DFT results

According to r²SCAN+U, BaFe4O7 (P6_3/m) (300 K) has a phonon frequency below which 50% of the heat is carried for a grain size of 100 nm of 73 cm⁻¹ and a phonon frequency below which 90% of the heat is carried for a grain size of 100 nm of 266 cm⁻¹.

At the r2SCAN meta-GGA level, YRhTe (F-43m) (600 K) shows a phonon frequency below which 50% of the heat is carried for a grain size of 100 nm of 80 cm⁻¹ and a phonon frequency below which 90% of the heat is carried for a grain size of 100 nm of 123 cm⁻¹.

At the r2SCAN meta-GGA level, HfRuTe (F-43m) (at 300 K) shows a phonon frequency below which 50% of the heat is carried for a grain size of 100 nm of 95 cm⁻¹ and a phonon frequency below which 90% of the heat is carried for a grain size of 100 nm of 156 cm⁻¹.

According to r2SCAN meta-GGA, Nb21S8 (I4/m) (at 300 K) has a phonon frequency below which 50% of the heat is carried for a grain size of 100 nm of 95 cm⁻¹ and a phonon frequency below which 90% of the heat is carried for a grain size of 100 nm of 154 cm⁻¹.